Computed values

HSE06 gives interstitial H in amorphous In-Ti-O with an In/Ti atomic ratio of 5/1 (sample #1, 155 atoms) (remark: a learned potential made the glass; the activation energy is too high, to judge by measurements on In-Ga-Zn oxides; the highest saddle's energy is only estimated) a macroscopic migration barrier, highest saddle on the easiest long-range path minus deepest-site energy, q = +1 of 1.50 eV. HISS gives interstitial H in amorphous In-Hf-O with an In/Hf atomic ratio of 5/1 (sample #3, 155 atoms) (remark: a learned potential made the glass; the activation energy is too high, to judge by measurements on In-Ga-Zn oxides) a macroscopic migration barrier, highest saddle on the easiest long-range path minus deepest-site energy, q = +1 of 1.39 eV.